First-principles data

compound	system	method	remark	result
SiO₂ (amorphous, 4.1 surface OH per nm²)	Si atom (in a molecule with no bond to the surface; bonded to O and 3 C) of intact adsorbed SiMe3(OEt), coverage = 0.69/nm2	r2SCAN ΔSCF on r2SCAN+rVV10 geometries	not checked against measurements; one small patch, and a learned potential made the glass; the surface is metastable, as it has a lower form	core-level Si 2p3/2 binding-energy shift (relative to Si bonded to O and 3 C in gaseous SiMe3(OEt)) -0.13 eV; initial-state part of the Si 2p3/2 shift (relative to Si bonded to O and 3 C in gaseous SiMe3(OEt)) 0.56 eV; final-state (screening) part of the Si 2p3/2 shift (relative to Si bonded to O and 3 C in gaseous SiMe3(OEt)) -0.69 eV
clean RuAl(110) slab	Si atom (in ClSi; bonded to Cl, and to 2 Ru of the surface) of reacted Si2Cl6 (split into Cl3Si2 (on Ru) and 3 × Cl (on Al and Ru)), coverage = 1.00/nm2	r2SCAN ΔSCF on r2SCAN+rVV10 geometries	not checked against measurements; other products may be lower	vacuum-referenced Si 2p3/2 binding-energy shift (work function of the adsorbate-free surface added) vs. gas-phase Si₂Cl₆ (Si bonded to 3 Cl and Si) -4.29 eV; Si 2p3/2 core-level shift in the initial-state approximation (referenced to Si bonded to 3 Cl and Si in gas-phase Si₂Cl₆, with the pre-adsorption work function added) -1.35 eV; final-state contribution to the Si 2p3/2 core-level shift relative to Si bonded to 3 Cl and Si in gas-phase Si₂Cl₆ after adding the work function of the adsorbate-free surface -2.94 eV
Si(100)-(2×1) with the dangling bond of every dimer atom saturated by one F	Si atom (in C3H9Si; bonded to 3 C, and to F of the surface) of reacted SiHMe3 (split into C3H9FSi (with F from the slab, with no bond to the surface) and H (on Si)), coverage = 0.85/nm2	PBEsol ΔSCF on r2SCAN+rVV10 geometries	not checked against measurements; other products may be lower	core-level Si 2p3/2 binding-energy shift (relative to Si bonded to H and 3 C in gaseous SiHMe3) 1.00 eV
Ru(0001) slab with an ordered (2×2) overlayer of O adatoms in threefold hcp positions (¼ monolayer)	Si atom (bonded to 3 H and N; Si-N 1.74 Å; one of 2 alike) of intact adsorbed trisilylamine, coverage = 0.99/nm2	RPBE ΔSCF on r2SCAN+rVV10 geometries	not checked against measurements; at best metastable, as a reacted form is lower	Si 2p3/2 core-level shift with respect to gaseous SiH₃(NSi₂H₆) (its Si bound to 3 H and N) after addition of the adsorbate-free surface work function -0.98 eV
bare Cu(111)	Si atom (bonded to 3 H and Cl, and to 2 Cu of the surface) of intact adsorbed SiH3Cl, coverage 1.14 per nm²	PBEsol ΔSCF on r2SCAN+rVV10 geometries	not checked against measurements; at best metastable, as a reacted form is lower	Si 2p3/2 core-level shift with respect to gaseous SiH₃Cl (its Si bound to 3 H and Cl) after addition of the adsorbate-free surface work function -2.30 eV
amorphous Al2O3 with 7.2 OH per nm²	Si atom (bonded to F and 3 C) of intact adsorbed SiMe3F, coverage 0.90 per nm²	PBEsol ΔSCF on r2SCAN+rVV10 geometries	not checked against measurements; one small patch, and a learned potential made the glass; the surface is metastable, as it has a lower form	core-level Si 2p3/2 binding-energy shift (relative to Si bonded to F and 3 C in gaseous SiMe3F) 0.18 eV
bare amorphous InGaZnO₄ substrate	Si atom (in H2ISi; bonded to 2 H and I, and to O of the surface) of reacted SiH2I2 (split into H2ISi (on O) and I (on Zn)), coverage = 0.86/nm2	r2SCAN ΔSCF on r2SCAN+rVV10 geometries	not checked against measurements; one small patch, and a learned potential made the glass; other products may be lower	Si 2p3/2 core-electron binding energy shift (ΔCEBE) from Si attached to 2 H and 2 I in an isolated SiH₂I₂ molecule -0.69 eV; initial-state contribution to the Si 2p3/2 core-level shift relative to Si bonded to 2 H and 2 I in gas-phase SiH₂I₂ -0.08 eV; core-hole screening contribution to the Si 2p3/2 BE shift (referenced to Si with 2 H and 2 I bonded neighbors in SiH₂I₂ vapor) -0.61 eV
β-Si₃N₄(0001) termination carrying 6.0 NH₂ + 6.0 NH per nm²	Si atom (in C4H11NSi; bonded to 2 H and N, and to N of the surface) of the adsorbed product of the step N-SiH2(NEt2)* + H → N-SiH2(NEtCHMe)* + H2 (earlier: SiH2(NEt2)2 binds at N-H and loses NEt2 as HNEt2), coverage = 0.67/nm2	PBEsol ΔSCF on r2SCAN+rVV10 geometries	not checked against measurements; the product may have lower forms	core-level Si 2p3/2 binding-energy shift (relative to Si bonded to 2 H and 2 N in gaseous SiH2(NEt2)2) -1.00 eV
Mo(110) with one threefold-site O atom per two top-layer Mo atoms (2×1 periodicity)	Si atom (in Cl3Si; bonded to 3 Cl, and to O of the surface) of reacted SiCl4 (split into Cl3Si (on O) and Cl (on Mo)), coverage = 0.89/nm2	PBEsol ΔSCF on r2SCAN+rVV10 geometries	not checked against measurements; other products may be lower	XPS chemical shift of Si 2p3/2 vs. Si bonded to 4 Cl in SiCl₄(g) (adsorbate-free surface work function added) -1.68 eV